Calculated properties

When a single gas-phase pair of neutral B and Ar atoms (lowest state identified, negative values mean the argon end is negative) is calculated with scalar-relativistic r²SCAN, the dipole moment with the atoms 2.2 Å apart is 2.07 D, the dipole moment with the atoms 2.4 Å apart is 1.43 D, the dipole moment with the atoms 2.6 Å apart is 0.95 D, the dipole moment with the atoms 2.8 Å apart is 0.62 D and the dipole moment with the atoms 3 Å apart is 0.40 D. When gaseous CuCp(CO) is calculated with PBE0-D3(BJ), the molecular dipole is 0.29 D, the E(HOMO) is -6.39 eV, the calculated HOMO–LUMO gap is 5.21 eV, the E_ZPE is 240.9 kJ/mol, the S° at T = 298 K is 347 J/(mol K) and the wavenumber of the strongest IR-active mode in the harmonic approximation is 2178 cm-1. We ran PBE0-D3(BJ) on gaseous P(OH)3 and found that its molecular dipole is 1.72 D, its E(HOMO) is -7.35 eV, its calculated HOMO–LUMO gap is 7.05 eV, its E_ZPE is 114.3 kJ/mol, its S° at T = 298 K is 311 J/(mol K) and its wavenumber of the strongest IR-active mode in the harmonic approximation is 866 cm-1. When gaseous Al2(C6H11O)2Cl4 (C6H11O has SMILES [O-]C1CCCCC1) (from the crystal with space group P-1, 1 formula unit per primitive cell) is calculated with rev-vdW-DF2, the total dipole moment μ_tot is 0.00 D, the lowest harmonic vibrational frequency is 21 cm-1, the average length of the Al–Cl bonds is 2.110 Å and the average length of the Al–O bonds is 1.829 Å. When gaseous AlMe3(OMe2) is calculated with PBE0-D3(BJ), the molecular dipole is 4.49 D, the E(HOMO) is -6.79 eV, the calculated HOMO–LUMO gap is 6.37 eV, the E_ZPE is 495.7 kJ/mol, the S° at T = 298 K is 458 J/(mol K) and the wavenumber of the strongest IR-active mode in the harmonic approximation is 734 cm-1. We ran scalar-relativistic r²SCAN on a single gas-phase pair of neutral Cu and Xe atoms (lowest state identified, negative values mean the xenon end is negative) and found that its dipole moment with the atoms 2.2 Å apart is 3.07 D, its dipole moment with the atoms 2.4 Å apart is 2.81 D and its dipole moment with the atoms 2.6 Å apart is 2.44 D. When a single gas-phase pair of neutral Ir and Pb atoms (lowest state identified, negative values mean the lead end is negative) is calculated with scalar-relativistic r²SCAN, the dipole moment with the atoms 0.45 Å apart is -0.48 D, the dipole moment with the atoms 0.5 Å apart is 1.36 D, the dipole moment with the atoms 0.6 Å apart is 2.40 D, the dipole moment with the atoms 0.7 Å apart is 2.56 D, the dipole moment with the atoms 0.8 Å apart is 2.36 D and the dipole moment with the atoms 0.9 Å apart is 1.93 D. When gaseous SiH3CH3 is calculated with PBE0-D3(BJ), the magnitude of the electric dipole moment, μ is 0.82 D, the HOMO energy (E_HOMO) is -9.23 eV, the calculated HOMO-LUMO gap is 9.03 eV, the ZPVE is 159.7 kJ/mol and the standard-state entropy at 298 K is 255 J/(mol K). When gaseous RuH(Me-amd)2(NH2)(CO) (Me-amd: N,N'-dimethylacetamidinate) is calculated with ωB97X-D3(BJ) (remark: a species has a lower, rearranged form), the μ_tot is 3.12 D. We ran PBE0-D3(BJ) on gaseous Ti(OMe)3(OiPr) and found that its molecular dipole is 0.32 D, its E(HOMO) is -7.59 eV, its calculated HOMO–LUMO gap is 7.05 eV, its E_ZPE is 585.3 kJ/mol, its S° at T = 298 K is 580 J/(mol K) and its wavenumber of the strongest IR-active mode in the harmonic approximation is 1191 cm-1. When gaseous GeFI (name: fluoroiodogermylene) is calculated with ωB97M-V without VV10//ωB97X-D3(BJ), the μ_tot is 2.24 D. We ran PBE0-D3(BJ) on gaseous InEt2(hmds) (hmds: bis(trimethylsilyl)amido) and found that its molecular dipole is 1.67 D, its E(HOMO) is -6.20 eV, its calculated HOMO–LUMO gap is 5.56 eV, its E_ZPE is 936.5 kJ/mol, its S° at T = 298 K is 705 J/(mol K) and its wavenumber of the strongest IR-active mode in the harmonic approximation is 1048 cm-1. When gaseous Co(CO)2(NO)(NCMe) (name: (acetonitrile)dicarbonyl(nitrosyl)cobalt) is calculated with ωB97M-V without VV10//ωB97X-D3(BJ) (remark: spin-contaminated), the μ_tot is 7.69 D. We ran scalar-relativistic r²SCAN on a single gas-phase pair of neutral B and Br atoms (lowest state identified, negative values mean the bromine end is negative) and found that its dipole moment with the atoms 0.9 Å apart is 4.39 D, its dipole moment with the atoms 1 Å apart is 4.82 D, its dipole moment with the atoms 1.1 Å apart is 4.92 D, its dipole moment with the atoms 1.2 Å apart is 4.85 D, its dipole moment with the atoms 1.3 Å apart is 4.66 D and its dipole moment with the atoms 1.4 Å apart is 4.35 D. We ran rev-vdW-DF2 on gaseous Ga(C6H15Sb)(tBu)3 (C6H15Sb has SMILES C[CH2][Sb]([CH2]C)[CH2]C) (from the crystal with space group P21/c, 4 formula units per primitive cell) and found that its total dipole moment μ_tot is 4.16 D, its average length of the Ga–C bonds is 2.056 Å and its average length of the Ga–Sb bonds is 2.874 Å. We ran scalar-relativistic r²SCAN on a single gas-phase pair of neutral Ba and Ta atoms (lowest state identified, negative values mean the tantalum end is negative) and found that its dipole moment with the atoms 1.5 Å apart is -1.23 D, its dipole moment with the atoms 1.6 Å apart is -1.09 D, its dipole moment with the atoms 1.8 Å apart is -1.71 D, its dipole moment with the atoms 2 Å apart is -5.80 D, its dipole moment with the atoms 2.2 Å apart is -5.82 D and its dipole moment with the atoms 2.4 Å apart is -6.39 D. We ran PBE0-D3(BJ) on gaseous CH3NHCN and found that its magnitude of the electric dipole moment, μ is 4.90 D, its HOMO energy (E_HOMO) is -7.53 eV, its calculated HOMO-LUMO gap is 6.99 eV, its ZPVE is 165.8 kJ/mol and its standard-state entropy at 298 K is 291 J/(mol K). We ran PBE0-D3(BJ) on gaseous HfCl(OiPr)3 and found that its molecular dipole is 4.06 D, its E(HOMO) is -7.84 eV, its calculated HOMO–LUMO gap is 7.48 eV, its E_ZPE is 774.4 kJ/mol, its S° at T = 298 K is 649 J/(mol K) and its wavenumber of the strongest IR-active mode in the harmonic approximation is 1203 cm-1. When a single gas-phase pair of neutral He and Zr atoms (lowest state identified, negative values mean the zirconium end is negative) is calculated with scalar-relativistic r²SCAN, the dipole moment with the atoms 2.2 Å apart is -0.72 D and the dipole moment with the atoms 2.4 Å apart is -0.66 D. When gaseous NbO(OMe)3 (name: trimethoxooxoniobium) is calculated with ωB97M-V without VV10//ωB97X-D3(BJ), the μ_tot is 0.56 D. We ran ωB97M-V without VV10//ωB97X-D3(BJ) on gaseous ReO2(OMe) (name: methoxodioxorhenium) and found that its μ_tot is 4.97 D. We ran ωB97M-V without VV10//ωB97X-D3(BJ) on gaseous Rh(NMe2) (name: (dimethylamido)rhodium) and found that its μ_tot is 1.20 D. When gaseous SiF3(SH) is calculated with PBE0-D3(BJ), the molecular dipole is 1.58 D, the E(HOMO) is -8.58 eV, the calculated HOMO–LUMO gap is 7.91 eV, the E_ZPE is 50.2 kJ/mol, the S° at T = 298 K is 331 J/(mol K) and the wavenumber of the strongest IR-active mode in the harmonic approximation is 867 cm-1. When gaseous CH3I (name: iodomethane) is calculated with ωB97M-V without VV10//ωB97X-D3(BJ), the μ_tot is 1.68 D. When gaseous GeMe3(OiPr) (name: isopropoxytrimethylgermane) is calculated with ωB97M-V without VV10//ωB97X-D3(BJ), the μ_tot is 1.48 D. When gaseous Sn(NCO)4 is calculated with PBE0-D3(BJ), the molecular dipole is 0.53 D, the E(HOMO) is -9.36 eV, the calculated HOMO–LUMO gap is 6.92 eV, the E_ZPE is 140.8 kJ/mol, the S° at T = 298 K is 539 J/(mol K) and the wavenumber of the strongest IR-active mode in the harmonic approximation is 2338 cm-1. We ran scalar-relativistic r²SCAN on a single gas-phase pair of neutral Al and Ti atoms (lowest state identified, negative values mean the titanium end is negative) and found that its dipole moment with the atoms 0.45 Å apart is 4.04 D, its dipole moment with the atoms 0.5 Å apart is 4.15 D, its dipole moment with the atoms 0.6 Å apart is 4.14 D, its dipole moment with the atoms 0.7 Å apart is 3.45 D, its dipole moment with the atoms 0.8 Å apart is 0.87 D and its dipole moment with the atoms 0.9 Å apart is 2.16 D. When gaseous TaCl5(OH2) is calculated with PBE0-D3(BJ), the molecular dipole is 3.19 D, the E(HOMO) is -8.57 eV, the calculated HOMO–LUMO gap is 5.23 eV, the E_ZPE is 84.1 kJ/mol, the S° at T = 298 K is 458 J/(mol K) and the wavenumber of the strongest IR-active mode in the harmonic approximation is 362 cm-1. When gaseous Ta(NtBu)Br2 (name: dibromo(tert-butylimido)tantalum) is calculated with ωB97M-V without VV10//ωB97X-D3(BJ), the μ_tot is 1.58 D. We ran scalar-relativistic r²SCAN on a single gas-phase pair of neutral Lu and Hf atoms (lowest state identified, negative values mean the hafnium end is negative) and found that its dipole moment with the atoms 0.4 Å apart is -0.21 D, its dipole moment with the atoms 0.45 Å apart is -0.49 D, its dipole moment with the atoms 0.5 Å apart is 0.33 D, its dipole moment with the atoms 0.6 Å apart is 0.09 D, its dipole moment with the atoms 0.7 Å apart is -0.25 D and its dipole moment with the atoms 0.8 Å apart is 0.05 D. We ran scalar-relativistic r²SCAN on a single gas-phase pair of neutral As and Kr atoms (lowest state identified, negative values mean the krypton end is negative) and found that its dipole moment with the atoms 2.2 Å apart is 3.09 D, its dipole moment with the atoms 2.4 Å apart is 2.66 D, its dipole moment with the atoms 2.6 Å apart is 1.48 D, its dipole moment with the atoms 2.8 Å apart is 1.05 D, its dipole moment with the atoms 3 Å apart is 0.72 D and its dipole moment with the atoms 3.25 Å apart is 0.42 D. When gaseous HMe-amd (name: N,N'-dimethylacetamidine) is calculated with ωB97M-V without VV10//ωB97X-D3(BJ), the μ_tot is 2.48 D and the orientationally averaged static electronic polarizability is 10.5 Å^3.